Calculated properties

DD-PBE0 on r2SCAN+rVV10 geometries gives the perovskite phase of BaTiO₃ (film orientation: (111), biaxial strain: -2%, SG: R3m) (remark: not checked against measurements) a calculated energy band gap of 3.64 eV.
PBEsol ΔSCF on r2SCAN+rVV10 geometries gives an N atom (bonded to H and 2 C, and to Zn of the surface; donating an H bond to O) of intact adsorbed HNMe2 on bare amorphous InGaZnO4 (coverage 0.86 per nm²) (remark: not checked against measurements; one small patch, and a learned potential made the glass) a core-level N 1s binding-energy shift (relative to N bonded to H and 2 C in gaseous HNMe2) of 1.17 eV.
r2SCAN+rVV10 predicts that a C atom (bonded to 2 H and 2 C; one of 2 alike) of intact adsorbed BuSH on (1̄11)-oriented monoclinic HfO₂ after surface hydroxylation (2.3 × 10¹⁴ terminal and 2.3 × 10¹⁴ bridging OH groups/cm²) (surface concentration Γ = 0.76 nm⁻²) has a C-H bond distance of 1.10 Å, a bond length d(C-C) of 1.52 Å and a vertical position with respect to the top non-H surface atom prior to adsorption of 1.9 Å.
r2SCAN + T-matrix and Boltzmann transport predicts that a Nb_Ga center in β-Ga₂O₃ [No. 12] (octahedrally coordinated Ga site, q = +2, defect density 1e20 cm⁻³, without phonon-carrier scattering, orientation-averaged) (remark: this method missed its lab check on dopants that give free carriers; the defect's scattering is probably a little low) has a kL (T = 200 K) of 23.1 W/m-K, a kL (T = 400 K) of 11.5 W/m-K and a kL (T = 600 K) of 7.76 W/m-K.